Compound, Space group, Case, Theory, Remark, Surface energy [J/m2]
MgSc2Hf, R-3m, "(10-10) surface, 5.5 Å film", LDA, doubtful: it includes the strain energy of another functional's geometry, 1.5
FeGaV, I4mm, "(110) surface, slab thickness = 14.1 Å", PBEsol, -, 2.0
CrMo₄Nb, P4/mmm, "(110) surface, slab thickness = 8.8 Å", r²SCAN+rVV10, -, 3.2
ScSiSm, I4/mmm, "(001) surface, slab thickness = 7.8 Å", HSE06, doubtful: it includes the strain energy of another functional's geometry, 0.3
AlGeO₃, P3̄1m, "(112̄0) surface, slab thickness = 9.7 Å", r2SCAN, -, 1.6
CaWO4, P2/c, "(010) surface, 11.5 Å film", revTPSS, doubtful: it includes the strain energy of another functional's geometry, 0.4
AuInSn, F4̄3m, "(110) surface, slab thickness = 9.3 Å", SCAN+rVV10, doubtful: it includes the strain energy of another functional's geometry, 0.7
La3IrAu, Cmcm, "(110) surface, 11.9 Å film", SevenNet-0 (machine-learned potential), -, 0.6
CaLa₂Ni₂, Cmmm, "(110) surface, slab thickness = 12.1 Å", vdW-DF-cx, doubtful: it includes the strain energy of another functional's geometry, 1.0
cadmium telluride, Pmmn, "(100) surface, slab thickness = 11.5 Å", PBEsol, -, 0.2
IrMo, P4/mmm, "(110) surface, slab thickness = 9.7 Å", MACE-MPA-0 (machine-learned potential), -, 3.1
Al₄Ti₂Y, I4/mmm, "(100) surface, slab thickness = 6.8 Å", PBEsol, -, 1.9